First-principles data

PET-OMat-S (machine-learned potential) gives tetragonal Hf-Co-In compound Hf2Co2In (space group P4/mbm) a lowest q = 0 optical phonon frequency ν_opt (minus sign if imaginary) of 55.69 cm^-1.

EAM (force field) predicts that tetragonal Co-Pd-Ni compound CoPdNi2 (space group I-4m2) has a lowest q = 0 optical phonon frequency ν_opt (minus sign if imaginary) of 161.0 cm^-1.